the reaction N2* → 2 N* on Si-terminated C49-TiSi2(021) (axes a < c < b)
functional: harmonic transition-state theory on rev-vdW-DF2
remark: this method missed its lab check on barriers
log10 of the forward rate constant in s⁻¹ at 200 °C: 12.1
log10 of the forward rate constant in s⁻¹ at 300 °C: 12.3
log10 of the forward rate constant in s⁻¹ at 400 °C: 12.4
log₁₀(k_−1/s⁻¹), reverse step, per site with θ = 1 for each reacting adsorbate, T = 300 °C: -8.6
log10 of the probability of reaction per surface impingement from the gas at 300 °C: -1.4

MoCl5 adsorbed on amorphous Al2O3 with 7.2 OH per nm², coverage 0.90 per nm², intact
functional: rev-vdW-DF2//r²SCAN+rVV10
remark: not checked against measurements; one small patch, and a learned potential made the glass; the surface is metastable, as it has a lower form
ΔE_ads (negative means binding): -1.71 eV

bare Cu(111), C atom (in CCl2; bonded to 2 Cl) of reacted CCl4 (split into CCl2 (on Cu) and 2 × Cl (on Cu)), coverage 1.14 per nm²
functional: RPBE ΔSCF on r²SCAN+rVV10 geometries
remark: not checked against measurements; other products may be lower
XPS chemical shift of C 1s vs. C bonded to 4 Cl in CCl₄(g) (adsorbate-free surface work function added): -7.65 eV

rhombohedral moly disulfide, Cl_S defect, on the 3a site with 3 Mo neighbours at a mean 2.40 Å
functional: DD-RSH-CAM
remark: this method missed its lab check
donor level (+/0) above Ev: 0.84 eV
donor level (+/0) below Ec: 0.54 eV

the gas-phase reaction Sn(OtBu)4 + H2O → Sn(OH)(OtBu)3 + tBuOH
functional: transition-state theory on r²SCAN-D4//PBE0-D3(BJ)
remark: not checked against measurements; the saddle lies below the separated products; the barrier from the reactants' complex may be much higher
log10(k′/s⁻¹), with k′ the pseudo-first-order rate constant at 100 Pa co-reactant and 200 °C: 2.3
log10(k′/s⁻¹), with k′ the pseudo-first-order rate constant at 100 Pa co-reactant and 300 °C: 2.3
log10(k′/s⁻¹), with k′ the pseudo-first-order rate constant at 100 Pa co-reactant and 400 °C: 2.3

solid Ti(C14H24N)(C7H7) (C14H24N has SMILES Cc1c(C(C)(C)C)[n-]c(C(C)(C)C)c1C, C7H7 has SMILES C1=CC=C[CH-]C=C1), molecular crystal, space group P212121, 4 formula units per primitive cell, hypothetical packing copied from the Zr analogue
functional: r²SCAN-D4//rev-vdW-DF2
remark: the same calculation in rev-vdW-DF2 missed its lab check on differences between like compounds
static sublimation energy without vibrational contributions: 107.7 kJ/mol
ΔH_sub(298 K) estimated as ΔE_static − 2RT: 102.7 kJ/mol
D4 dispersion contribution to the static sublimation energy: 75.4 kJ/mol

the gas-phase ion-pair formation e⁻ + B(NH2) → B⁺ + NH2⁻ + e⁻
functional: ωB97M-V//ωB97X-D3(BJ)
remark: not checked against measurements
thermochemical threshold Eth(0 K): 13.28 eV

NEt3 adsorbed on amorphous HfO2 with 6.7 OH per nm², coverage 0.84 per nm², intact
functional: RPBE-D3//r²SCAN+rVV10
remark: not checked against measurements; one small patch, and a learned potential made the glass
ΔE_ads (negative means binding): -1.03 eV

amorphous SiO2 with 4.1 OH per nm², etch step (*O)3SiF + HF(g) → (*O)2SiF2 + *OH (HF breaking the Si-O back bond), at a site where one Si atom starts bonded to F at 1.58, O at 1.60, O at 1.61, O at 1.63 Å, 1.45 nm² cell
functional: transition-state theory on HSE06-D3(BJ)//r²SCAN+rVV10
remark: r2SCAN+rVV10 missed its lab check on barriers; one patch of a glass that a learned potential made; one site of one small amorphous model; the reference surface relaxed to a lower form; the surface is metastable, as it has a lower form
log10 of the gas-surface reaction rate per open site in s⁻¹ at 1 Torr and 25 °C, gas phase as the initial state: -12.4
log10 of the gas-surface reaction rate per open site in s⁻¹ at 1 Torr and 250 °C, gas phase as the initial state: -6.1
log10 of the gas-surface reaction rate per open site in s⁻¹ at 1 Torr and 600 °C, gas phase as the initial state: -2.6
log10(k/s⁻¹) from the adsorbed state at 25 °C: -8.4
log10(k/s⁻¹) from the adsorbed state at 250 °C: 0.5
log10(k/s⁻¹) from the adsorbed state at 600 °C: 5.2

free-standing (0001) film of 4 cation layers cut from layered hexagonal (P63/mmc) AlN, indexed on a 3.3 × 3.3 × 4.1 Å cell, bare
functional: r²SCAN on r²SCAN+rVV10 geometries
remark: not checked against measurements
surface formation energy (mean of both faces): 0.96 J m-2
total energy with respect to the bulk wurtzite structure (space group P63mc): 503.2 meV per cation
energy of the crystal that it was cut from relative to the bulk wurtzite (P63mc) phase: 221.8 meV per cation
unsigned vacuum potential jump ΔV_vac between opposite faces: 0.00 eV

Ruddlesden-Popper Ca3Ti2O7, stress-free, space group Cmc21
functional: r²SCAN+rVV10
remark: not checked against measurements
Ti effective coordination number: 6
maximum Ti displacement from the ideal position: 0.09 angstrom
maximum O displacement from the ideal position: 0.45 angstrom

an isolated pair of neutral Cr and Se atoms, lowest electronic state found, head-on collision, by centre-of-mass energy
functional: scalar-relativistic MP2
remark: not checked against measurements
turning-point distance for a collision energy of 1 eV: 1.732 angstrom
turning-point distance for a collision energy of 3 eV: 1.651 angstrom
turning-point distance for a collision energy of 10 eV: 1.483 angstrom
turning-point distance for a collision energy of 30 eV: 1.277 angstrom
turning-point distance for a collision energy of 100 eV: 1.015 angstrom
turning-point distance for a collision energy of 300 eV: 0.786 angstrom

the reaction N2H4* + F* → NH2NH* + HF* on Ir(111)
functional: rev-vdW-DF2
breaking N-H bond distance at the TS: 2.50 angstrom
H-F bond length in the transition state (forming bond): 0.95 angstrom
ν_imag of the transition state (magnitude, slab frozen): 286 cm⁻¹
Bader charge on the adsorbate in the transition state (net): -0.11 e

one Sr atom on free-standing monolayer 1T-SnS2 with one S vacancy in the upper face
functional: RPBE on r²SCAN+rVV10 geometries
remark: not checked against measurements; a trap on the path costs more to leave; the highest hop lies on one face, not in the crossing
activation energy for passing through the sheet from above, starting from the landing site: 0.78 eV
penetration barrier from below, relative to the landing site: 1.14 eV

gas-phase reaction ZrCl3(NHiPr) → ZrHCl3 + HN=CMe2
functional: transition-state theory on CCSD(T)//PBE0-D3(BJ)
remark: not checked against measurements; the saddle lies below the separated products
log10 of the high-pressure-limit unimolecular rate constant k∞ in s⁻¹ at 200 °C: -4.9
log10 of the high-pressure-limit unimolecular rate constant k∞ in s⁻¹ at 300 °C: -1.0
log10 of the high-pressure-limit unimolecular rate constant k∞ in s⁻¹ at 400 °C: 1.2

GaN(0001), with NH2 on three in four of the top Ga atoms and NH3 on the rest, band of the torsion of NH2 bonded to Ga (mixed with the Ga-N stretch of NH2 bonded to Ga; the 2nd highest in wavenumber of 4 such; 2 modes per cell), 1.0 nm² cell
functional: PBEsol
remark: not checked against measurements; the slab has an unscreened polarization field; rough, from few k-points
infrared band strength per cell, summed over the two in-plane axes: 67 km/mol

gaseous SiOF2⁻, doublet, anion of: difluorooxosilicon
functional: ωB97X-D3(BJ)
Hirshfeld partial charge on silicon: 0.17 e
Hirshfeld partial charge on oxygen: -0.61 e
partial charge per F atom (Hirshfeld): -0.28 e
Hirshfeld ρs(Si): 0.72
Hirshfeld ρs(O): 0.15
Hirshfeld spin density on each fluorine atom: 0.07

Si(110):H with one Si–H bond per top-layer atom, reaction GeH4 → GeH3* + H* (opening one of the surface's Si-Si bonds), 1.25 nm² cell, gas at 10 Pa
functional: transition-state theory on optB88-vdW//r²SCAN+rVV10
remark: r2SCAN+rVV10 missed its lab check on sticking probabilities; with estimated vibrations
decadic logarithm of the rate coefficient in s⁻¹ for reaction out of the adsorbed state at 250 °C: -11.8

hydroxylated monoclinic ZrO2(-111), with 4.5 bridging OH per nm², surface Zr atom (bonded to 6 O; 1.4 Å below the adsorbate-free surface's top heavy atom) beside intact adsorbed acetic acid, coverage 0.75 per nm²
functional: r²SCAN+rVV10
remark: at best metastable, as a reacted form is lower; a bond of the surface opens
d_min(Zr–O): 1.97 angstrom
largest bond length d(Zr–O): 2.21 angstrom

the reaction NH3* + O* → NH2* + OH* on Mo(321)
functional: harmonic transition-state theory on optB88-vdW//rev-vdW-DF2
remark: the same calculation in rev-vdW-DF2 missed its lab check on barriers; a lower minimum lies just before the saddle
log10 of the forward rate constant in site⁻¹ s⁻¹ at 200 °C and unit coverages: 6.3
log10 of the forward rate constant in site⁻¹ s⁻¹ at 300 °C and unit coverages: 7.3
log10 of the forward rate constant in site⁻¹ s⁻¹ at 400 °C and unit coverages: 8.0

Ru(CH3C(O)CHC(CH2)O) adsorbed on Ru(0001)
functional: optB88-vdW//rev-vdW-DF2
remark: the same calculation in rev-vdW-DF2 missed its lab check
formation energy w.r.t. Ru(s) + CH₄(g) + H₂O(g) + H₂(g): 4.81 eV

acid dissociation equilibrium C₇H₆O₂ ⇌ H⁺ + C₇H₅O₂⁻ in aqueous solution, ligand, in any protonation state: benzoate
functional: DLPNO-CCSD(T)/CBS//B3LYP-D4 plus ωB97M-V/SMD solvation with no outer waters and a literature proton hydration energy
remark: the same calculation in ωB97M-V/SMD missed its lab check; the method's mean absolute error on like measurements is 3.2 log units
pKa value at 25 °C: 7.5

the aqueous cleavage of the Si-N bond of Si(OSi(OH)3)(OH)2-NHSiH3 (a cluster model of nitride with silica on it) by F⁻, 3 further explicit waters, etchant at 1 mol/L, associative path
functional: ωB97M-V/C-PCM//B3LYP-D4
remark: this method missed its lab check; ωB97M-V's Si-N barriers are far below those from measured etch rates
Gibbs energy of activation at 25 °C taken as the largest increase from the reactants or any preceding minimum: 59.9 kJ/mol
log10 of the per-bond transition state theory rate in s⁻¹ at 25 °C in 1 M etchant: 2.3

CNH(a) → NH(a) + C(a) on IrSi(011) (Si termination, b < a < c)
functional: harmonic transition-state theory on r²SCAN+rVV10//rev-vdW-DF2
remark: the same calculation in rev-vdW-DF2 missed its lab check on barriers
log10 of the forward rate constant in s⁻¹ at 200 °C: -11.0
log10 of the forward rate constant in s⁻¹ at 300 °C: -6.8
log10 of the forward rate constant in s⁻¹ at 400 °C: -3.8
log₁₀(k_−1/s⁻¹), reverse step, per site with θ = 1 for each reacting adsorbate, T = 300 °C: 5.7

La in place of Zr at the 180° domain wall on (010) in polar orthorhombic (Pca21) ZrO2, with the tetragonal pattern reversed and the polar layers in register, which is locally Pbca, charge -1, defect at (0, 0, 0) of the non-polar parent's cell, one defect per 54 Å² of wall, wall moving with oxygen crossing the cation plane
functional: HSE06 on r²SCAN+rVV10 geometries
remark: not checked against measurements; uncorrected for its images' field, which can attract the wall
energy barrier for the domain wall to step through the defect in the easier direction: 0.801 eV
Ea for the wall step through the defect, harder direction: 0.862 eV
overall migration barrier of the domain wall past the defect in the easier direction: 0.853 eV
maximum cumulative energy rise as the domain wall passes the defect, harder direction: 0.926 eV

Er-substituted Pbca Hf₀.₅Zr₀.₅O₂ (antipolar orthorhombic), Er/(all cations) = 12.5%, compensating O vacancy site fraction = 3.12%, stress-free, one quasi-random Hf14Zr14Er4O62 cell
functional: LDA
remark: not checked against measurements
shortest pseudocubic lattice parameter: 5.015 angstrom
median of the three pseudocubic lattice parameters: 5.072 angstrom
longest pseudocubic lattice parameter: 5.199 angstrom

a-InGaZnO (In:Ga:Zn = 2:3:1), O atom (bonded to 3 Ga; 2.87 Å from the defect) at interstitial H (charge -1; as H on metal; nearest metals Ga at 1.5 Å, Ga at 1.9 Å, Ga at 3.1 Å, Ga at 3.6 Å and In at 3.8 Å)
functional: r2SCAN
remark: such values missed their lab check; a learned potential made the glass; usually not the lowest form at this charge; includes a lasting rearrangement of the glass
C_Q(¹⁷O): 5.40 MHz
ηQ: 0.42

H interstitial near the m-ZrO₂(001)/a-SiO₂ interface, 0.9 Å into the amorphous SiO2 from interface 1, bonded to 1 O at charge +1, bonded to 1 Si at charge -1
functional: TASK
remark: one site in one model; shallow levels aren't counted; includes a wider rearrangement of the stack; its depth differs with its charge
favoured charge state with the Fermi level at the valence band edge of monoclinic ZrO₂: 1 e
lowest-formation-energy charge state for EF at the conduction band edge of m-ZrO₂: -1 e

hydroxylated bixbyite In₂O₃(111) surface with a bridging OH density of 3.4 nm⁻², reaction O-H* + HfCl4 → O-HfCl3* + HCl (first ligand exchange), 1.78 nm² cell
functional: rev-vdW-DF2//r²SCAN+rVV10
remark: r2SCAN+rVV10 missed its lab check on barriers; other bonds change too; the saddle may be that of another motion
reverse barrier from the adsorbed products: 0.08 eV
max(Ej − Ei) over all states i and later states j of the reaction path, including the desorbed state: 1.44 eV

gas-phase dissociative electron attachment e⁻ + nacnac → CH3NC(CH3)CHC(CH3)NCH2⁻ + H, parent molecule: the neutral radical of the N,N'-dimethyl-2,4-pentanediiminato ligand
functional: B2GP-PLYP-D3(BJ)//ωB97X-D3(BJ)
remark: not checked against measurements; spin-contaminated
thermochemical threshold Eth(0 K): 1.44 eV

4H-carborundum, Vac_C–Vac_Si center, 4H polytype, charge +1, spin 3/2, on the hexagonal site of C and the hexagonal site of Si, about C3v symmetry, nucleus: Si with 4 C at 1.88 to 1.89 Å, 3.58 Å from the atom with the most spin, mean of 3 alike
functional: DD-PBE0 on HSE06 geometries
remark: a state with opposed spins is lower; not HSE06's ground state
integrated spin magnetization in the atom's Voronoi volume: 0.001 electrons

a-InGaZnO₄ (cooling rate 270 K/ps), In atom (bonded to 6 O at 2.08 to 2.33 Å), defect-free, quenched sample 6
functional: HSE06 on r²SCAN geometries
remark: such values missed their lab check, which had only other elements; a learned potential made the glass
¹¹⁵In quadrupolar coupling constant C_Q: 154 MHz